Computed values

Calculations on IrRh2Ca8 [Cm] with r²SCAN yield an electrons per atom (filled shells, Rh 4d) of 9.1, a band centre from the Fermi level (filled shells, Rh 4d) of -1.73 eV, an electrons per atom (filled shells, Ir 5d) of 8.9 and a band centre from the Fermi level (filled shells, Ir 5d) of -1.92 eV.